Zr3Sc3Ru2Pt4 (I4/mmm, tetragonal); PBEsol (remark: doubtful); ΔE_mix vs. P4/mmm Sc3RuPt2 and P4/mmm Zr3RuPt2 -9.435 meV per atom